Simulation summary

Cu2HgSnTe3S (Cm), at 300 K
functional: r2SCAN+rVV10
lattice thermal conductivity κ_L in the a direction: 2.1 W m-1 K-1
lattice thermal conductivity κ_l in the b direction: 2.0 W m-1 K-1
lattice thermal conductivity along [001]: 1.6 W m-1 K-1

La4N2Se3 (C2/c), at T = 300 K
functional: r2SCAN+rVV10
κ_L: 2.6 W m-1 K-1
phonon thermal conductivity of the isotopically pure crystal: 2.6 W m-1 K-1
phonon thermal conductivity κ_ph in grains of size 100 nm: 1.9 W m-1 K-1
phonon thermal diffusivity D_ph: 1.7 mm²/s
constant-volume heat capacity: 1.50 MJ/(m³ K)
heat-capacity-weighted phonon–phonon linewidth in per cent of frequency: 1.4